Formula  Space group  Functional  Result
Cu3RhO6  R3  DFT (r2SCAN)  electron density of states mass 5.7 m_e; effective density of conduction states at 300 K 3.4e+20 per cm³; distance to the next conduction band of its spin 0.22 eV; distance to the conduction bottom of the other spin 0.20 eV; hole mass 1.8 m_e; hole density of states mass 4.0 m_e
C12H16CaK2N12O16  C2/m  r²SCAN+rVV10  electron density of states mass 4.8 m_e; effective density of conduction states at 300 K 2.6e+20 per cm³; distance to the next conduction band 0.02 eV; hole mass 18 m_e; hole density of states mass 16 m_e; effective density of valence states at 300 K 1.6e+21 per cm³
YPuO2Te  I4mm  DFT (r2SCAN)  electron density of states mass 3.2 m_e; effective density of conduction states at 300 K 1.4e+20 per cm³; distance to the next conduction band of its spin 0.11 eV; distance to the conduction bottom of the other spin 0.90 eV; hole mass 7.0 m_e; hole density of states mass 10 m_e
Ge3Sb2O9  P63/m  r²SCAN+rVV10  electron density of states mass 2.2 m_e; effective density of conduction states at 300 K 8e+19 per cm³; distance to the next conduction band 0.52 eV; hole mass 1.6 m_e; hole density of states mass 1.6 m_e; effective density of valence states at 300 K 5.2e+19 per cm³
Ac3Ga2CrO9  P-3m1  r²SCAN+U  electron density of states mass 1.0 m_e; effective density of conduction states at 300 K 2.5e+19 per cm³; distance to the next conduction band of its spin 0.33 eV; hole mass 4.7 m_e; hole density of states mass 5.6 m_e; effective density of valence states at 300 K 3.3e+20 per cm³
Ba2SrSi6O12N2  P-3  DFT (r2SCAN)  electron density of states mass 0.49 m_e; effective density of conduction states at 300 K 8.7e+18 per cm³; distance to the next conduction band 1.34 eV; hole mass 3.6 m_e; hole density of states mass 3.4 m_e; effective density of valence states at 300 K 1.6e+20 per cm³
Cd5SeS4  R3m  r²SCAN+rVV10  electron density of states mass 0.14 m_e; effective density of conduction states at 300 K 1.3e+18 per cm³; distance to the next conduction band 1.06 eV; hole mass 1.1 m_e; hole density of states mass 2.2 m_e; effective density of valence states at 300 K 8e+19 per cm³
Ca3Th2ZrN6  C2/m  DFT (r2SCAN)  electron density of states mass 0.56 m_e; effective density of conduction states at 300 K 1.1e+19 per cm³; distance to the next conduction band 0.88 eV; hole mass 2.3 m_e; hole density of states mass 5.4 m_e; effective density of valence states at 300 K 3.1e+20 per cm³
RbH3P2O6  P-1  DFT (r2SCAN)  electron density of states mass 3.4 m_e; effective density of conduction states at 300 K 1.6e+20 per cm³; distance to the next conduction band 0.11 eV; hole mass 13 m_e; hole density of states mass 15 m_e; effective density of valence states at 300 K 1.5e+21 per cm³
Rb2NaLuCl6  Fm-3m  r²SCAN+rVV10  electron density of states mass 0.53 m_e; effective density of conduction states at 300 K 9.8e+18 per cm³; distance to the next conduction band 0.02 eV; hole mass 2.3 m_e; hole density of states mass 8.6 m_e; effective density of valence states at 300 K 6.3e+20 per cm³
K4Np3PuS8  R-3m  r²SCAN+rVV10  electron density of states mass 7.0 m_e; effective density of conduction states at 300 K 4.6e+20 per cm³; distance to the next conduction band of its spin 0.02 eV; distance to the conduction bottom of the other spin 0.68 eV; hole mass 0.94 m_e; hole density of states mass 1.5 m_e
Cs3Pd2Cl7  I4/mmm  r²SCAN+rVV10  electron density of states mass 2.4 m_e; effective density of conduction states at 300 K 9.2e+19 per cm³; distance to the next conduction band of its spin 0.13 eV; hole mass 0.49 m_e; hole density of states mass 3.4 m_e; effective density of valence states at 300 K 1.5e+20 per cm³
EuInGe2O7  C2  DFT (r2SCAN)  electron density of states mass 7.6 m_e; effective density of conduction states at 300 K 5.3e+20 per cm³; distance to the next conduction band of its spin 2.66 eV; distance to the conduction bottom of the other spin 2.62 eV; hole mass 6.9 m_e; hole density of states mass 7.1 m_e
Rb3La3NpS8  R-3m  r²SCAN+rVV10  electron density of states mass 7.6 m_e; effective density of conduction states at 300 K 5.2e+20 per cm³; distance to the next conduction band of its spin 0.00 eV; hole mass 12 m_e; hole density of states mass 6.5 m_e; effective density of valence states at 300 K 4.2e+20 per cm³
CaTi3O(PO4)3  P2_1/m  r²SCAN+U  electron density of states mass 5.0 m_e; effective density of conduction states at 300 K 2.8e+20 per cm³; distance to the next conduction band of its spin 0.28 eV; distance to the conduction bottom of the other spin 0.59 eV; hole mass 13 m_e; hole density of states mass 5.4 m_e
K2PbMgO4  P2/m  DFT (r2SCAN)  electron density of states mass 0.39 m_e; effective density of conduction states at 300 K 6.1e+18 per cm³; distance to the next conduction band 3.88 eV; hole mass 2.3 m_e; hole density of states mass 2.6 m_e; effective density of valence states at 300 K 1e+20 per cm³
Li3HF2  P3m1  DFT (r2SCAN)  electron density of states mass 0.85 m_e; effective density of conduction states at 300 K 2e+19 per cm³; distance to the next conduction band 2.51 eV; hole mass 2.1 m_e; hole density of states mass 5.5 m_e; effective density of valence states at 300 K 3.2e+20 per cm³
NaZnHSe  R-3m  DFT (r2SCAN)  electron density of states mass 0.23 m_e; effective density of conduction states at 300 K 2.8e+18 per cm³; distance to the next conduction band 0.53 eV; hole mass 0.71 m_e; hole density of states mass 1.1 m_e; effective density of valence states at 300 K 2.9e+19 per cm³
yttrium oxytelluride  P6_3/mmc  DFT (r2SCAN)  electron density of states mass 1.1 m_e; effective density of conduction states at 300 K 2.7e+19 per cm³; distance to the next conduction band 0.35 eV; hole mass 0.61 m_e; hole density of states mass 1.2 m_e; effective density of valence states at 300 K 3.5e+19 per cm³
Hg2Mo2O7  P2/c  DFT (r2SCAN)  electron density of states mass 4.0 m_e; effective density of conduction states at 300 K 2e+20 per cm³; distance to the next conduction band 0.00 eV; hole mass 2.6 m_e; hole density of states mass 3.3 m_e; effective density of valence states at 300 K 1.5e+20 per cm³
BaMg2MnSe4  Cmcm  r²SCAN+rVV10  electron density of states mass 0.94 m_e; effective density of conduction states at 300 K 2.3e+19 per cm³; distance to the next conduction band of its spin 0.06 eV; hole mass 1.6 m_e; hole density of states mass 2.8 m_e; effective density of valence states at 300 K 1.2e+20 per cm³
CdSbO2F  P2_1/m  r²SCAN+rVV10  electron density of states mass 2.2 m_e; effective density of conduction states at 300 K 8.3e+19 per cm³; distance to the next conduction band 1.11 eV; hole mass 0.97 m_e; hole density of states mass 0.96 m_e; effective density of valence states at 300 K 2.3e+19 per cm³
C13H23BN2  P2_1  r²SCAN+rVV10  electron density of states mass 5.1 m_e; effective density of conduction states at 300 K 2.9e+20 per cm³; distance to the next conduction band 0.13 eV; hole mass 13 m_e; hole density of states mass 8.7 m_e; effective density of valence states at 300 K 6.4e+20 per cm³
cadmium selenite  Pnma  DFT (r2SCAN)  electron density of states mass 1.3 m_e; effective density of conduction states at 300 K 3.8e+19 per cm³; distance to the next conduction band 0.55 eV; hole mass 3.1 m_e; hole density of states mass 5.0 m_e; effective density of valence states at 300 K 2.8e+20 per cm³